Computed values

PBE run on tetragonal Tl4GaCl5 (I4) finished: magnetic moment = 0.0 μ_B/atom
r²SCAN run on Ba5Nb4O15 (P-3m1) finished: magnetic moment = 0.0 μ_B/atom
PBE run on Lu2Sc2Hf3O12 (P1) finished: magnetic moment = 0.0 μ_B/atom
PBE run on triclinic AgTa2F12 (P-1) finished: magnetic moment = 0.1 μ_B/atom
r2SCAN+U run on orthorhombic FeGaO2(OH)2 (Fdd2) finished: magnetic moment = 0.0 μ_B/atom
r²SCAN run on orthorhombic CsRbScF5 (Pmmm) finished: magnetic moment = 0.0 μ_B/atom
r2SCAN+U run on Na2VIO7 (Pmna) finished: magnetic moment = 0.0 μ_B/atom
r2SCAN+U run on monoclinic LiNi2FeO4 (P2/c) finished: magnetic moment = 0.6 μ_B/atom
r²SCAN run on monoclinic LuHfHO3 (Pc) finished: magnetic moment = 0.0 μ_B/atom
r²SCAN run on orthorhombic ordered Cd0.5Zn0.5S (Pna2_1) finished: magnetic moment = 0.0 μ_B/atom
r2SCAN+U run on tetragonal Fe2TeO6 (P4_2/mnm) finished: magnetic moment = 0.0 μ_B/atom
PBEsol run on tetragonal ScPt4Si (P4/mmm) finished: magnetic moment = 0.0 μ_B/atom
HSE06 run on Li3TaO4 (Pmn21) finished: magnetic moment = 0.0 μ_B/atom
r²SCAN run on orthorhombic Gd2Ni2Sn (Immm) finished: magnetic moment = 2.9 μ_B/atom
PBE run on orthorhombic Li2Os3B2 (Pbam) finished: magnetic moment = 0.0 μ_B/atom
r2SCAN+U run on monoclinic MnH2P2O5 (C2) finished: magnetic moment = 0.0 μ_B/atom